First-principles data

monoclinic Zr5TiN6 (space group C2/m) was studied in r²SCAN, where its magnetization M equals 0.0 μB per atom.
Within HSE06, monoclinic Cu2ZnSiSe2S2 (space group Pc) is found to have a magnetization M of 0.0 μB per atom.
Within r2SCAN+rVV10, rhombohedral Mn3Pd5Sn2 (space group R-3m) is found to have a magnetization M of 0.9 μB per atom.
Within r2SCAN+rVV10, Ca11Bi10 (space group I4/mmm) is found to have a magnetization M of 0.0 μB per atom.
Within r²SCAN, SrCuP (space group P63/mmc) is found to have a magnetization M of 0.0 μB per atom.
monoclinic Ba2O(OH)2 (space group C2/m) was studied in r²SCAN, where its magnetization M equals 0.0 μB per atom.
Within r²SCAN, tetragonal Bi7CoGa16S32 (space group I4) is found to have a magnetization M of 0.0 μB per atom.
cubic Mo3Co3N (space group Fd-3m) was studied in r2SCAN+rVV10, where its magnetization M equals 0.8 μB per atom.
cubic Ti3Zn2N (space group P4_132) was studied in r2SCAN+rVV10, where its magnetization M equals 0.4 μB per atom.
Within r2SCAN+rVV10, orthorhombic Y4TlS2 (space group Cmcm) is found to have a magnetization M of 0.0 μB per atom.
Within r²SCAN, orthorhombic FeCoB (space group Ima2) is found to have a magnetization M of 1.2 μB per atom.
tetragonal Sc9As5O5 (space group P4/n) was studied in r2SCAN+rVV10, where its magnetization M equals 0.0 μB per atom.
cubic Pb8Zr7TiO24 (space group Pm-3m) was studied in r2SCANh, where its magnetization M equals 0.0 μB per atom.
tetragonal Zn4O3S (space group I-42m) was studied in r²SCAN, where its magnetization M equals 0.0 μB per atom.
Within r2SCAN+U, monoclinic In3VO7 (space group P2_1/c) is found to have a magnetization M of 0.0 μB per atom.
Within r2SCAN+U, monoclinic Li5Ni2Fe5O12 (space group Cm) is found to have a magnetization M of 0.0 μB per atom.